DFT results

When a sheet of SnSe2 is calculated with HSE06@PBE, the calculated band gap is 1.4 eV.
When the zinc gallium oxide Zn4Ga2O7 (P6_3/mmc, hexagonal) (+1.5% uniaxial strain along [11-20]) is calculated with revTPSS, the calculated smallest direct gap is 0.926 eV.